r2SCAN+U gives MnSb4O12 (P1) a formation enthalpy of -1.53 eV atom⁻¹. r²SCAN predicts that TiTa₃Mn₈ (P3m1, #156) has a formation enthalpy of -0.10 eV atom⁻¹. r²SCAN gives La₂MgC (P6₃/mmc, #194) a formation enthalpy of -0.11 eV atom⁻¹. r²SCAN gives WPd₃ (Pmmn, #59) a formation enthalpy of -0.01 eV atom⁻¹. r²SCAN gives Tm₂In (P6₃/mmc, #194) a formation enthalpy of -0.47 eV atom⁻¹. r²SCAN predicts that LuFe₄B (P6/mmm, #191) has a formation enthalpy of -0.19 eV atom⁻¹. r2SCAN+rVV10 gives Ba3AsP (Cmmm) a formation enthalpy of -1.19 eV atom⁻¹. r²SCAN predicts that Mn₃Co₄Sb (I4/mmm, #139) has a formation enthalpy of -0.16 eV atom⁻¹. r2SCAN+U predicts that CaLaMnRuO₆ (Pc, #7) has a formation enthalpy of -2.58 eV atom⁻¹. r²SCAN predicts that In₈As (I4/mmm, #139) has a formation enthalpy of 0.04 eV atom⁻¹. r²SCAN predicts that Ca₆Zn₅Sn (Immm, #71) has a formation enthalpy of -0.33 eV atom⁻¹. r2SCAN+U predicts that Sr4CoMn2O9 (P1) has a formation enthalpy of -2.57 eV atom⁻¹. r²SCAN predicts that WPd₄Au (Pmmm, #47) has a formation enthalpy of -0.08 eV atom⁻¹. r2SCAN+rVV10 predicts that K₂NpPuS₄ (P2/m, #10) has a formation enthalpy of -1.97 eV atom⁻¹. r²SCAN gives KRu(SO₄)₂ (C2/m, #12) a formation enthalpy of -1.50 eV atom⁻¹. r²SCAN predicts that Ca₂Co₂AlC (Immm, #71) has a formation enthalpy of -0.16 eV atom⁻¹. r2SCAN+rVV10 predicts that SnGe₂Se₃ (P3m1, #156) has a formation enthalpy of -0.26 eV atom⁻¹. r2SCAN+rVV10 predicts that Pb(PF₆)₂ (P4̄m2, #115) has a formation enthalpy of -2.79 eV atom⁻¹. r²SCAN gives Ba₃YRh₂O₉ (P3̄m1, #164) a formation enthalpy of -2.32 eV atom⁻¹. r²SCAN gives V₄WFe₅ (P4/mmm, #123) a formation enthalpy of 0.01 eV atom⁻¹. r²SCAN predicts that NbFe₄Ni₁₅ (P4/mmm, #123) has a formation enthalpy of -0.14 eV atom⁻¹. Experimentally, Ga2O3 (C2/m) has a formation enthalpy of -256 kcal/mol. r²SCAN predicts that Ga₂O₃ (R3̄, #148) has a formation enthalpy of -2.00 eV atom⁻¹. r2SCAN+rVV10 gives BiAlSCl₄ (I4̄, #82) a formation enthalpy of -1.41 eV atom⁻¹. r2SCAN+rVV10 gives C₁₃H₂₁NO₂S₂ (P2₁, #4) a formation enthalpy of -0.18 eV atom⁻¹. r²SCAN predicts that LaRu₃Ga₂ (P6/mmm, #191) has a formation enthalpy of -0.37 eV atom⁻¹. r²SCAN gives BaAu₁₁Ge (C2/m, #12) a formation enthalpy of -0.19 eV atom⁻¹. r2SCAN+rVV10 gives SrCaTe2 (P4/mmm) a formation enthalpy of -1.96 eV atom⁻¹. r2SCAN+rVV10 gives KLi2AcCl6 (R3) a formation enthalpy of -2.43 eV atom⁻¹. r²SCAN gives LaHfPd₂ (P4/mmm, #123) a formation enthalpy of -0.70 eV atom⁻¹. r2SCAN+rVV10 gives TlY₂CuSe₄ (Cmcm, #63) a formation enthalpy of -1.53 eV atom⁻¹. r2SCAN+rVV10 gives K2UNp2Se6 (C2/m) a formation enthalpy of -1.72 eV atom⁻¹. r²SCAN predicts that Ti₃Ta₃Ge₄ (Amm2, #38) has a formation enthalpy of -0.59 eV atom⁻¹.